Simulation summary

HgGeS, (112̄0)-oriented slab, t ≈ 9 Å, outermost Ge atoms replaced with Pb
functional: DFT-LDA
E_vac − E_VBM: 4.42 eV

trimagnesium dibismuthide, (0001)-oriented slab, t ≈ 14 Å, outermost Bi atoms replaced with As
functional: HSE12s
E_vac − E_VBM: 5.77 eV